DFT-PBEsol predicts that trigonal Hf3TiBi2As2 [P-3m1] (P-3m1 order with 50% unlike pairs) has an E_form of -0.67 eV/atom. DFT-r2SCAN predicts that tetragonal YZnGa2 [P4/nmm] has a mean density of states in a window of roughly ±0.2 eV centred on EF of 0.511 states/eV per atom. PET-OMat-S+D3(BJ) (machine-learned potential) gives trigonal Cd3Mg3SSe5 [P3m1] (remark: without LO-TO splitting) a highest Γ-point phonon frequency of 320 1/cm. DFT-HSE06 predicts that Ni4Ge [P-1] has a mean density of states in a window of roughly ±0.2 eV centred on EF of 0.543 states/eV per atom.